We ran r²SCAN+U, at the ground state's structure on LuYO2F2 (R3m, no. 160) and found that its estimated depth of Ce³⁺'s 5d level below the conduction band is 0.85 eV.
When Ba3SrSb2O9 (P-1) is calculated with r²SCAN+U, at the ground state's structure, the estimated depth of Ce³⁺'s 5d level below the conduction band is -0.30 eV.
We ran r²SCAN+U, at the ground state's structure on CaY2BeO5 (P2_1/c, no. 14) and found that its estimated depth of Ce³⁺'s 5d level below the conduction band is 0.25 eV.
We ran r²SCAN+U, at the ground state's structure on GdB2O4(OH) (P2_1, no. 4) and found that its estimated depth of Ce³⁺'s 5d level below the conduction band is 0.96 eV.
When Ba3Si6O9N4 (P3) is calculated with r²SCAN+U, at the ground state's structure, the estimated depth of Ce³⁺'s 5d level below the conduction band is 1.43 eV.
We ran PBEsol, at the ground state's structure on NaGdS2 (R-3m) and found that its estimated depth of Ce³⁺'s 5d level below the conduction band is 0.14 eV.
We ran r²SCAN+U, at the ground state's structure on LiSr4B3N6 (Im-3m, no. 229) and found that its estimated depth of Ce³⁺'s 5d level below the conduction band is 0.05 eV.
When Cs2LiLuCl6 (Fm-3m, no. 225) is calculated with r²SCAN+U, at the ground state's structure, the estimated depth of Ce³⁺'s 5d level below the conduction band is 1.76 eV.
When Gd3YO6 (R-3, no. 148) is calculated with r²SCAN+U, at the ground state's structure, the estimated depth of Ce³⁺'s 5d level below the conduction band is -0.11 eV.
We ran r²SCAN+U, at the ground state's structure on Lu4Hf3O12 (P-1, no. 2) and found that its estimated depth of Ce³⁺'s 5d level below the conduction band is 0.69 eV.
We ran r²SCAN+U, at the ground state's structure on Lu6Ge4O17 (P2/c) and found that its estimated depth of Ce³⁺'s 5d level below the conduction band is -0.18 eV.
When BaMg2Si2O7 (Cmcm, no. 63) is calculated with r²SCAN+U, at the ground state's structure, the estimated depth of Ce³⁺'s 5d level below the conduction band is 0.81 eV.
We ran PBEsol, at the ground state's structure on Sr3B2S6 (C2/c) and found that its estimated depth of Ce³⁺'s 5d level below the conduction band is 0.95 eV.
We ran r²SCAN+U, at the ground state's structure on Sr2Mg(BO3)2 (C2/m, no. 12) and found that its estimated depth of Ce³⁺'s 5d level below the conduction band is 1.58 eV.
We ran r²SCAN+U, at the ground state's structure on Sr4PI5 (C2/m, no. 12) and found that its estimated depth of Ce³⁺'s 5d level below the conduction band is 0.83 eV.
We ran PBEsol, at the ground state's structure on Na5Y4Si4O16F (I-4) and found that its estimated depth of Ce³⁺'s 5d level below the conduction band is 0.13 eV.